Computed values

| crystal | symmetry | method | average distance d$_{avg}$ from V to the 3 nearest atoms [Å] | average distance d$_{avg}$ from Ti to the 3 nearest atoms [Å] |
|---|---|---|---|---|
| Ti3VZnAlC2 | Cm | DFT-r2SCAN | 2.017 | 2.098 |